Crystal, Space group, Case, Method, Remark, Result
MoBe₇Cd₁₆O₂₄, "Pm, monoclinic", -, r²SCAN, -, shear modulus μ 31 GPa; modulus of elasticity in tension 85 GPa
PrMg2Ni8Pd, R-3m, (02-21) surface, r²SCAN, -, specific surface energy 1.74 J/m2
corundum-type Ta₂Mg₄O₉, "P3̄c1, trigonal", -, "a calculation of effective masses (r2SCAN on HSE06's structure, without spin-orbit coupling)", -, mean hole effective mass mh* 3.38 m0; lowest hole effective mass in any crystal direction 2.71 m0; highest hole effective mass in any crystal direction 6.66 m0; hole DOS mass 7.79 m0; vertical energy spacing from the valence band edge to the next band below 0.09 eV; smallest separation ΔE_min to the next band for near-edge hole states 0.00 eV
Hf5ZrOs4, P4/mmm, -, r²SCAN, -, bulk modulus 179 GPa
Cu₄LaCa, "Immm, orthorhombic", -, r²SCAN, -, V/N 20.1 A^3/atom
GaZnAgSe₃, "Cm, monoclinic", -, DD-r2SCANH with spin-orbit coupling, -, excess of the smallest direct bandgap over the fundamental bandgap at the DD-r2SCANH level 0.02 eV
Ti3ZnN, Cmcm, interstitial N, r²SCAN, -, N–host binding energy for a single guest atom 1.90 eV; ΔV_rel(N_i) 6.3 Å3; M_tot(host cell + one N atom) − M_tot(host cell) 0.00 μ_B
Au₃Ag₂, "P4/m, tetragonal", -, r2SCAN+rVV10, -, bulk modulus 145 GPa
Pd₆TaHf(111), "P4/mmm, tetragonal", -, r²SCAN, -, workfunction 4.37 eV
Bi₂Sb₂S₃, "R3̄m, rhombohedral", -, r2SCAN+rVV10, -, shear modulus μ 20 GPa; modulus of elasticity in tension 52 GPa
spinel In₂ZnO₄, "Fd3̄m, cubic", -, r2SCAN+U, -, shear modulus μ 64 GPa; modulus of elasticity in tension 170 GPa
tetragonal NbGdO₄, -, -, r²SCAN, without LO-TO splitting, highest Γ-point phonon frequency 803 cm^-1
Rh₃Zr₂Hf, "Cmcm, orthorhombic", -, r2SCAN+rVV10, -, V/N 17.7 A^3/atom
Ba8CoNb7O28, Cm, -, r²SCAN, -, crystallographic density Dx 4.24 g/cm3; energy relative to competing phases 134 meV atom⁻¹; atomization energy per atom 6.20 eV/atom
PrMnO4, P21/c, -, r2SCAN+rVV10, -, electron effective mass for density of states calculations 4.11 m0; hole DOS mass 2.18 m0; minimum CB to CB+1 separation ΔE_min around the CBM 0.00 eV; m*e along the lightest axis 1.90 m0; electron effective mass in the heaviest direction 10.16 m0; magnitude of the exchange splitting of the conduction band edge 0.58 eV
Zn₃MoZr₄, "Cmmm, orthorhombic", -, r²SCAN, -, V/N 18.5 A^3/atom